Simulation summary

Formula & System & Method & Average lattice thermal conductivity at 300 K (BTE, r2SCAN) with the atomic mass of one element changed [W/(m·K)] & r2SCAN Boltzmann-transport lattice thermal conductivity κ_l along the best-conducting direction at 300 K after mass substitution on one element [W/(m·K)] & Smallest principal component of the lattice thermal conductivity tensor at 300 K from the Boltzmann transport equation with r²SCAN and a modified mass for one element [W/(m·K)] & Ratio of maximum to minimum directional lattice thermal conductivity at 300 K from the Boltzmann transport equation with r2SCAN and an altered atomic mass for one element & Direction-averaged κ_L at 300 K without isotope scattering (r2SCAN phonon BTE, modified atomic mass for one element) [W/(m·K)] & Mean phonon Γ/ω at 300 K (r2SCAN BTE, atomic mass of one species altered) [%] \\
\hline
wurtzite-derived Mg2SbN3 & temperature: 300, mass of: Sb, mass: 50.9 & Boltzmann equation in r²SCAN, with Sb's mass set to 50.9 & 55.48 & 64.06 & 49.41 & 1.30 & 58.39 & 0.44 \\